First-principles data

Compound  System  Functional  Remark  Result
amorphous In-Zn mixed oxide with a molar In-to-Zn ratio of 1:3  O atom (bonded to 1 In and 3 Zn; 3.64 Å from the defect) at interstitial H (charge -1; as a hydroxyl; nearest metals In at 2.6 Å, Zn at 2.7 Å, In at 2.7 Å, Zn at 2.9 Å and Zn at 2.9 Å)  DFT (r2SCAN)  such values missed their lab check; a learned potential made the glass; it may ionize in a larger cell; metals trap two of the electrons, and in HSE06 such forms are almost never as stable as charge +1; includes a lasting rearrangement of the glass  ¹⁷O quadrupolar coupling constant C_Q -2.30 MHz; quadrupolar asymmetry 0.73
amorphous InGaZnO_x (In/Ga/Zn molar ratio 3/1/2)  O atom (bonded to 1 In, 1 Ga and 2 Zn; 2.90 Å from the defect) at an O vacancy holding one H (charge -1; as H on metal; the missing O was bonded to 1 In and 2 Zn; nearest metals Zn at 1.8 Å, Zn at 2.0 Å, In at 2.1 Å, In at 3.3 Å and Ga at 3.4 Å)  LAK on r2SCAN geometries  such values missed their lab check; a learned potential made the glass; it may ionize in a larger cell; metals trap two of the electrons, and in HSE06 such forms are almost never as stable as charge +1  ¹⁷O quadrupolar coupling constant C_Q -2.00 MHz
amorphous In-Ga mixed oxide with a molar In-to-Ga ratio of 3:1  O atom (bonded to 4 In; 3.19 Å from the defect) at an O vacancy holding one H (charge -1; as H on metal; the missing O was bonded to 4 In; nearest metals In at 1.7 Å, In at 2.3 Å, In at 2.4 Å, In at 2.7 Å and In at 3.2 Å)  LAK on r2SCAN geometries  such values missed their lab check; a learned potential made the glass; it may ionize in a larger cell; metals trap two of the electrons, and in HSE06 such forms are almost never as stable as charge +1  ¹⁷O quadrupolar coupling constant C_Q 3.49 MHz
a-InGaZnO₄ (low density, 5.24 g/cc)  O atom (bonded to 2 Ga and 1 Zn; to 1 In, 2 Ga and 1 Zn without the defect; 2.51 Å from the defect) at an O vacancy with one H 2.5 Å away (charge -1; as H on metal; the missing O was bonded to 1 In and 2 Zn; the metals nearest to the vacant site are Zn at 1.2 Å, In at 1.9 Å, Zn at 2.8 Å, Ga at 3.1 Å and Ga at 3.4 Å)  LAK on r2SCAN geometries  such values missed their lab check; a learned potential made the glass; metals trap two of the electrons, and in HSE06 such forms are almost never as stable as charge +1  ¹⁷O quadrupolar coupling constant C_Q 3.76 MHz
amorphous Ga-Zn mixed oxide with a molar Ga-to-Zn ratio of 2:1  O atom (neighbours Ga at 1.84 Å (which has 4 O), Ga at 1.89 Å (3 O), Zn at 2.05 Å (4 O); 2.44 Å from the defect) at an O vacancy (charge 0; the missing O was bonded to 2 Ga and 1 Zn; nearest metals Ga at 1.4 Å, Ga at 1.7 Å, Zn at 2.1 Å, Ga at 3.5 Å and Ga at 3.8 Å)  LAK on r2SCAN geometries  such values missed their lab check; a learned potential made the glass  ¹⁷O quadrupolar coupling constant C_Q -5.56 MHz; quadrupolar asymmetry 0.59
amorphous Ga-Zn mixed oxide with a molar Ga-to-Zn ratio of 5:1  O atom (bonded to 3 Ga; 2.67 Å from the defect) at an O vacancy (charge 0; the missing O was bonded to 2 Ga and 1 Zn; nearest metals Ga at 1.6 Å, Ga at 1.7 Å, Zn at 2.6 Å, Ga at 3.0 Å and Ga at 3.3 Å)  LAK on r2SCAN geometries  such values missed their lab check; a learned potential made the glass  ¹⁷O quadrupolar coupling constant C_Q 4.43 MHz
amorphous In2O3  O atom (bonded to 3 In; 2.88 Å from the defect) at an O vacancy (charge +2; the missing O was bonded to 4 In; nearest metals In at 2.2 Å, In at 2.6 Å, In at 2.7 Å, In at 2.8 Å and In at 3.6 Å)  DFT (r2SCAN)  such values missed their lab check; a learned potential made the glass; includes a lasting rearrangement of the glass  ¹⁷O quadrupolar coupling constant C_Q 5.63 MHz; quadrupolar asymmetry 0.46
amorphous InGaZnO_x (In/Ga/Zn molar ratio 2/1/2)  O atom (bonded to 3 In and 1 Ga; 3.13 Å from the defect) at an O vacancy (charge +2; the missing O was bonded to 2 In and 1 Ga; nearest metals Ga at 2.0 Å, In at 2.2 Å, In at 2.5 Å, Ga at 3.3 Å and Zn at 3.6 Å)  LAK on r2SCAN geometries  such values missed their lab check; a learned potential made the glass; includes a lasting rearrangement of the glass  ¹⁷O quadrupolar coupling constant C_Q 2.31 MHz
amorphous InGaZnO_x (In/Ga/Zn molar ratio 3/1/1)  O atom (bonded to 2 In and 1 Ga at 1.92 to 2.17 Å), defect-free, quenched sample 5  HSE06 on r2SCAN geometries  such values missed their lab check; a learned potential made the glass  ¹⁷O quadrupolar coupling constant C_Q 6.25 MHz
amorphous InGaZnO_x (In/Ga/Zn molar ratio 5/1/3)  O atom (bonded to 1 In and 2 Ga; 3.64 Å from the defect) at an O vacancy with one H 2.5 Å away (charge -1; as H on metal; the missing O was bonded to 2 In, 1 Ga and 1 Zn; the metals nearest to the vacant site are In at 1.8 Å, In at 1.9 Å, In at 2.7 Å, In at 3.3 Å and Ga at 3.6 Å)  LAK on r2SCAN geometries  such values missed their lab check; a learned potential made the glass; it may ionize in a larger cell; metals trap two of the electrons, and in HSE06 such forms are almost never as stable as charge +1  ¹⁷O quadrupolar coupling constant C_Q 3.46 MHz
amorphous InGaZnO_x (In/Ga/Zn molar ratio 2/1/3)  O atom (bonded to 1 In, 1 Ga and 1 Zn at 1.92 to 2.13 Å), defect-free, quenched sample 5  DFT (r2SCAN)  such values missed their lab check; a learned potential made the glass  ¹⁷O quadrupolar coupling constant C_Q 4.31 MHz; quadrupolar asymmetry 0.63
amorphous InGaZnO_x (In/Ga/Zn molar ratio 1/2/1)  O atom (bonded to 2 In and 1 Zn; to 3 In and 1 Zn without the defect; 2.49 Å from the defect) at an O vacancy (charge +2; the missing O was bonded to 1 In, 2 Ga and 1 Zn; nearest metals In at 2.2 Å, Ga at 2.3 Å, Ga at 2.3 Å, Zn at 2.4 Å and Ga at 3.2 Å)  HSE06 on r2SCAN geometries  such values missed their lab check; a learned potential made the glass; includes a lasting rearrangement of the glass  ¹⁷O quadrupolar coupling constant C_Q 4.44 MHz
amorphous In-Zn mixed oxide with a molar In-to-Zn ratio of 5:1  O atom (bonded to 3 In; to 3 In and 1 Zn without the defect; 3.71 Å from the defect) at an O vacancy holding one H (charge +1; as H on metal; the missing O was bonded to 1 In and 2 Zn; nearest metals Zn at 1.8 Å, Zn at 1.9 Å, In at 2.0 Å, In at 3.2 Å and In at 3.7 Å)  HSE06 on r2SCAN geometries  such values missed their lab check; a learned potential made the glass  ¹⁷O quadrupolar coupling constant C_Q 5.81 MHz
amorphous In-Ga mixed oxide with a molar In-to-Ga ratio of 1:5  O atom (bonded to 3 Ga; 3.58 Å from the defect) at an O vacancy (charge 0; the missing O was bonded to 3 Ga; nearest metals Ga at 1.5 Å, Ga at 1.7 Å, Ga at 1.9 Å, Ga at 3.6 Å and Ga at 3.6 Å)  DFT (r2SCAN)  such values missed their lab check; a learned potential made the glass  ¹⁷O quadrupolar coupling constant C_Q 6.19 MHz; quadrupolar asymmetry 0.54
amorphous Ga-Zn oxide (Ga:Zn = 1:2)  O atom (bonded to 2 Ga and 1 Zn at 1.83 to 1.93 Å) (the higher in coupling of 2 such), defect-free, quenched sample 3  DFT (r2SCAN)  such values missed their lab check; a learned potential made the glass  ¹⁷O quadrupolar coupling constant C_Q 5.55 MHz; quadrupolar asymmetry 0.41
Ga₂O₃ with an amorphous structure  O atom (bonded to 3 Ga; 3.81 Å from the defect) at an O vacancy (charge 0; the missing O was bonded to 3 Ga; nearest metals Ga at 1.4 Å, Ga at 1.7 Å, Ga at 2.5 Å, Ga at 3.3 Å and Ga at 3.4 Å)  DFT (r2SCAN)  such values missed their lab check; a learned potential made the glass  ¹⁷O quadrupolar coupling constant C_Q 5.09 MHz; quadrupolar asymmetry 0.69